1. In/Ta-substituted CaTiO₃ in the perovskite structure (1 Ti-site In and 1 Ti-site Ta per 8 f.u.), 0 K clamped monodomain response, lowest-energy atomic arrangement found, zero-stress geometry in P1, axes a_pc ≤ b_pc ≤ c_pc: r²SCAN+rVV10 with PBEsol's Born charges and ε∞ (remark: this method missed its lab check; the cell is polar, so this may be a frozen ferroelectric's response; r2SCAN+rVV10 overestimates undoped CaTiO3's permittivity) lowest principal static permittivity 80.2, middle principal static permittivity 116, highest principal static permittivity 174
2. (Ba, Hf) co-substituted perovskite SrTiO₃ (1 Ba on Sr sites and 1 Hf on Ti sites per 8 formula units), one quasi-random cell, stress-free, space group R3, pseudocubic axes a ≤ b ≤ c, single domain at 0 K and fixed strain: LDA (remark: the same calculation in r2SCAN+rVV10 missed its lab check; the cell is polar, so this may be a frozen ferroelectric's response; omits the quantum motion that keeps real SrTiO3 non-polar) lowest principal static permittivity 92.2, middle principal static permittivity 128, highest principal static permittivity 128
3. Nb-substituted perovskite KTaO₃ (6 Nb on Ta sites per 8 formula units), one quasirandom supercell, unstressed, monoclinic Cm, pseudocubic a ≤ b ≤ c, single domain at T = 0 K under constant strain: PBEsol (remark: the same calculation in r2SCAN+rVV10 missed its lab check; functionals disagree over twofold along one direction; the cell is polar, so this may be a frozen ferroelectric's response; one mode may be slightly unstable; the soft mode is very sensitive to the pseudopotentials) lowest principal static permittivity 47.2, middle principal static permittivity 74.1, highest principal static permittivity 87.8
4. (Na, F) co-substituted perovskite SrHfO₃ (1 Na on Sr sites and 1 F on O sites per 8 formula units), 0 K clamped monodomain response, lowest-energy atomic arrangement found, zero-stress geometry in Pm, axes a_pc ≤ b_pc ≤ c_pc: r²SCAN+rVV10 with PBEsol's Born charges and ε∞ (remark: this method missed its lab check; its force constants are noisier than usual) lowest principal static permittivity 23.7, middle principal static permittivity 27.3, highest principal static permittivity 28.0
5. rutile TiO₂ codoped with 1 In_Ti and 1 F_O per 16 f.u., lowest-energy ordering found, stress-free Cm structure, ideal rutile setting with a ≤ b, clamped single-domain response at 0 K: LDA (remark: the same calculation in r2SCAN+rVV10 missed its lab check; functionals disagree on how polar it is; the cell is polar, so this may be a frozen ferroelectric's response; undoped rutile TiO2 comes out much too soft) lowest principal static permittivity 200, middle principal static permittivity 389, highest principal static permittivity 472
6. rutile TiO2 with 1 Be for Ti and 2 Sb for Ti in 16 formula units, lowest arrangement found, stress-free, space group P1, the ideal rutile cell's axes a ≤ b, single domain at 0 K and fixed strain: r²SCAN+rVV10 with PBEsol's Born charges and ε∞ (remark: this method missed its lab check; the rutile cell is partly reconstructed; the rutile cell can't hold a distortion that may lower it; the cell is polar, so this may be a frozen ferroelectric's response; undoped rutile TiO2 comes out much too soft) lowest principal static permittivity 72.0, middle principal static permittivity 107, highest principal static permittivity 144